beta-Ca2SiO4 [P21/c] | diffusion Monte Carlo on cohesion (with LDA's fixed nodes, against r2SCAN) | DMC correction to E_coh -0.07 eV per atom
Zr₂Se₃ [C2/m] | the RPA on formation and cohesion (on r2SCAN's orbitals) | atomisation energy per atom within the random phase approximation (RPA) 5.33 eV per atom
A15 Mo₃Ge [Pm-3n] | anisotropic Eliashberg theory in r2SCAN | anisotropic Eliashberg T_c (r2SCAN) 1.3 K; vs expt.: superconducting temperature 1.43 K (A15)
Zr₅Ir₃(0001) surface [P6₃/mcm] | DFT (r2SCAN) | work function Φ 3.48 eV
Sc₂IrO₆ [P321] | DFT (r2SCAN) | formation energy per atom -2.44 eV per atom
CaLa₂Bi₂ [Pnma], NM calculation | DFT (r2SCAN) | formation energy per atom -0.97 eV per atom
hexagonal LiZnSb [P63mc] | DFT (r2SCAN) | G-modulus 32 GPa | E 78 GPa
ZnMnSe₂ [R3m] | hybrid DFT (HSE06) | calculated smallest direct band-gap energy E_g,dir 2.46 eV